Computed values

According to DFT-r2SCAN, the La<sub>2</sub>AuP<sub>2</sub>O (110) surface (C2/m, no. 12) (t<sub>film</sub> = 11.9 Å) has an ionization energy of 2.91 eV.